First-principles data

crystal & theory & remark & real part of the refractive index at 633 nm \\
\hline
ZnO–HfO$_2$–In$_2$O$_3$–SiO$_2$ glass (42.9 mol% ZnO, 27.1 mol% HfO$_2$, 13 mol% In$_2$O$_3$, 16.9 mol% SiO$_2$) & r2SCAN with HSE06's shift & a learned potential made the glass & 1.958 \\
Ga$_2$O$_3$–SnO$_2$–ZnO–Al$_2$O$_3$ glass (28.1 mol% Ga$_2$O$_3$, 35.6 mol% SnO$_2$, 27.4 mol% ZnO, 8.9 mol% Al$_2$O$_3$) & r2SCAN with HSE06's shift & a learned potential made the glass & 1.948 \\
SnO$_2$–MgO–ZnO glass (54 mol% SnO$_2$, 30 mol% MgO, 16 mol% ZnO) & r2SCAN with HSE06's shift & a learned potential made the glass & 1.974 \\
ZnO–GeO$_2$–SiO$_2$–SnO$_2$ glass (53 mol% ZnO, 25 mol% GeO$_2$, 13 mol% SiO$_2$, 9 mol% SnO$_2$) & r2SCAN with HSE06's shift & a learned potential made the glass & 1.876 \\
C$_{21}$H$_{20}$Si$_{59}$ glass (2.345 g/cc) & r2SCAN with HSE06's shift & a learned potential made the glass; this method failed a lab check: refractive index & 3.264 \\
ZnO–In$_2$O$_3$–SnO$_2$–Al$_2$O$_3$ glass (48.8 mol% ZnO, 13.1 mol% In$_2$O$_3$, 26.2 mol% SnO$_2$, 11.9 mol% Al$_2$O$_3$) & r2SCAN with HSE06's shift & a learned potential made the glass & 1.985 \\
In$_2$O$_3$-ZnO glass (molar ratio 61.3:38.7) & r2SCAN with HSE06's shift & a learned potential made the glass & 2.162 \\
H$_{41}$N$_7$Si$_{52}$ glass (1.725 g/cc) & r2SCAN with HSE06's shift & a learned potential made the glass; this method failed a lab check: refractive index & 2.890 \\
Si$_{0.68}$La$_{0.26}$B$_{0.06}$O$_{0.83}$N$_{0.68}$ glass & r2SCAN with HSE06's shift & a learned potential made the glass & 1.900 \\
amorphous Si58C42 at 2.658 g/cm³ & r2SCAN with HSE06's shift & a learned potential made the glass; this method failed a lab check: refractive index & 3.286 \\
C$_{36}$H$_{24}$Si$_{40}$ glass (2.502 g/cc) & r2SCAN with HSE06's shift & a learned potential made the glass; this method failed a lab check: refractive index & 2.536 \\
SiO$_2$–B$_2$O$_3$–TiO$_2$ glass (85.9 mol% SiO$_2$, 8.7 mol% B$_2$O$_3$, 5.4 mol% TiO$_2$) & r2SCAN with HSE06's shift & a learned potential made the glass & 1.508 \\
C$_7$H$_{34}$Si$_{59}$ glass (2.000 g/cc) & r2SCAN with HSE06's shift & a learned potential made the glass; this method failed a lab check: refractive index & 3.558 \\
ZnO–SnO$_2$–In$_2$O$_3$–Al$_2$O$_3$ glass (46.8 mol% ZnO, 36.3 mol% SnO$_2$, 10.5 mol% In$_2$O$_3$, 6.4 mol% Al$_2$O$_3$) & r2SCAN with HSE06's shift & a learned potential made the glass & 2.021 \\
Si$_{78}$C$_{22}$ glass (2.419 g/cc) & r2SCAN with HSE06's shift & a learned potential made the glass; this method failed a lab check: refractive index & 3.786 \\
SnO$_2$–SiO$_2$–ZnO glass (80 mol% SnO$_2$, 12 mol% SiO$_2$, 8 mol% ZnO) & r2SCAN with HSE06's shift & a learned potential made the glass & 1.993 \\
amorphous Si79N11B10 at 2.330 g/cm³ & r2SCAN with HSE06's shift & a learned potential made the glass; this method failed a lab check: refractive index & 3.818 \\
H$_{15}$N$_{47}$Si$_{38}$ glass (2.810 g/cc) & r2SCAN with HSE06's shift & a learned potential made the glass; this method failed a lab check: refractive index & 2.084 \\
ZnO–Ga$_2$O$_3$–HfO$_2$ glass (65.4 mol% ZnO, 23.5 mol% Ga$_2$O$_3$, 11.1 mol% HfO$_2$) & r2SCAN with HSE06's shift & a learned potential made the glass & 1.969 \\
amorphous Zn77Si23 oxide & r2SCAN with HSE06's shift & a learned potential made the glass & 1.830 \\
amorphous Ga50Mg30Zn20 oxide & r2SCAN with HSE06's shift & a learned potential made the glass & 1.869 \\
amorphous In87Sn13 oxide & r2SCAN with HSE06's shift & a learned potential made the glass & 2.153 \\
amorphous Zn74Sn20Ga6 oxide & r2SCAN with HSE06's shift & a learned potential made the glass & 2.061 \\
Si$_{0.7}$La$_{0.16}$Mg$_{0.14}$O$_{0.53}$N$_{0.83}$ glass & r2SCAN with HSE06's shift & a learned potential made the glass & 1.959 \\
In$_2$O$_3$–Ga$_2$O$_3$–SnO$_2$–ZnO glass (23.4 mol% In$_2$O$_3$, 18.4 mol% Ga$_2$O$_3$, 31.2 mol% SnO$_2$, 27 mol% ZnO) & r2SCAN with HSE06's shift & a learned potential made the glass & 2.056 \\
In$_2$O$_3$–SiO$_2$–SnO$_2$ glass (60 mol% In$_2$O$_3$, 22.4 mol% SiO$_2$, 17.6 mol% SnO$_2$) & r2SCAN with HSE06's shift & a learned potential made the glass & 2.037 \\
C$_{0.5}$H$_{0.5}$ glass (2.050 g/cc) & r2SCAN with HSE06's shift & a learned potential made the glass; this method failed a lab check: refractive index & 2.267 \\
SnO$_2$-ZnO glass (molar ratio 52:48) & r2SCAN with HSE06's shift & a learned potential made the glass & 2.058 \\
ZnO–SnO$_2$–In$_2$O$_3$–Ga$_2$O$_3$ glass (41.5 mol% ZnO, 32.7 mol% SnO$_2$, 13.2 mol% In$_2$O$_3$, 12.6 mol% Ga$_2$O$_3$) & r2SCAN with HSE06's shift & a learned potential made the glass & 2.024 \\
amorphous Sn44Zn29In27 oxide & r2SCAN with HSE06's shift & a learned potential made the glass & 2.103 \\
In$_2$O$_3$-SnO$_2$ glass (molar ratio 49.3:50.7) & r2SCAN with HSE06's shift & a learned potential made the glass & 2.111 \\
amorphous In90Sn10 oxide & r2SCAN with HSE06's shift & a learned potential made the glass & 2.154 \\